Simulation summary

LDA (VWN) gives Au5Co (space group Cmmm, No. 65) a computed bandgap of 0.00 eV.
HSE06+D3 predicts that C7H8Se (space group P21) has a computed bandgap of 4.41 eV.
DFT-HSE06 gives Cu2O4Sr (space group I4_1/a, No. 88) (under +3.6% shear between [110] and [001]) a computed bandgap of 2.20 eV.
DFT-PBEsol gives TiIr2Ga (space group Fm-3m) a computed bandgap of 0.00 eV.
MS0 gives Mn3Si2Te6 (space group P-31c, No. 163) (remark: not the ground state; doubtful: the gap is so narrow that the bands may be crossed or inverted) a computed bandgap of 0.04 eV.
DFT-PBEsol gives Bi3Ca8O2P (space group Amm2, No. 38) a computed bandgap of 0.89 eV.
DFT-r2SCAN predicts that Ge6Ni6Ti (space group P6/mmm, No. 191) has a computed bandgap of 0.00 eV.
DFT-HSE06 predicts that MgCu2TiS4 (space group I-4) has a computed bandgap of 2.10 eV.
DFT-r2SCAN predicts that C14H12N2O4 (space group P-1) has a computed bandgap of 3.18 eV.
DFT-PBEsol gives Cl6CsNb (space group F-43m, No. 216) a computed bandgap of 2.26 eV.
DSH gives O2Se (space group Pmc2_1, No. 26) a computed bandgap of 6.48 eV.
PBEsol+DMFT predicts that AuFeGa2Rh4 (space group P4/mmm, No. 123) (ε_biax = +1.5% in the (001) plane) has a computed bandgap of 0.00 eV.